Computed values

A Te_Br center in a sheet of BrCaO (1 in 8) was studied in DFT-HSE06 (remark: doubtful), where its electron affinity equals 5.79 eV.

Within HISS, a Mn_Sc center (15-fold site) in CuGe2Sc2 (space group C2/m) (1 in 12) is found to have a density of states within about 0.4 eV of the Fermi level of 0.324 states/eV per atom, a spin polarisation near the Fermi level of -0.63 %, a net spin moment of the cell of 1.456 μB and a largest spin moment on one atom of 4.443 μB.

Hf4MoPd3 (110) (space group P4/mmm) (4.6 Å film) was studied in DFT-PBEsol, where its work function equals 4.02 eV.

Within DFT-HSE06, a neutral Al-on-Ti antisite (site 2 of 3) in Ti5Al2N3 (space group R-3m) (40-atom cell, from the pure elements) (remark: doubtful: it includes the strain energy of another functional's geometry) is found to have a formation energy of 2.16 eV.

KNa2LaI6 (space group R3) was studied in B1WC, where its computed band gap equals 4.65 eV.

Within HISS, the (100) surface of Sr2Pd (space group I4/mcm) (14.9 Å film) (remark: doubtful) is found to have a density of states within about 0.2 eV of the Fermi level of 0.358 states/eV per atom.

dihafnium sulfide (11-20) (space group P-3m1) (6.8 Å film) was studied in PET-OMat-S (machine-learned potential), where its surface energy equals 1.66 J/m².

The (10-10) surface of MgCN2 (space group R-3m) (4.7 Å film) was studied in DFT-HSE06 (remark: doubtful: it includes the strain energy of another functional's geometry), where its surface energy equals 1.46 J/m².